{"formula": "Ca2VIr3", "sg": "P63/mmc", "xc": "r2SCAN", "ΔSC [meV]": 0.11, "relative spread of SC gap values [%]": 120, "λL [nm]": 63, "coherence length [nm]": 500, "electronic heat capacity coefficient renormalised by electron-phonon coupling [mJ/(K² mol of formula units)]": 13, "Fermi-level density of states g(EF) summed over spin [per eV per atom]": 0.61}
{"formula": "MnZn3Se4", "sg": "P-43m, no. 215", "case": "300 K", "xc": "r2SCAN", "median mean free path of heat-carrying phonons [nm]": 150, "thermal-conductivity-weighted median phonon group velocity [km s⁻¹]": 2.2, "κ-weighted median phonon relaxation time [ps]": 54}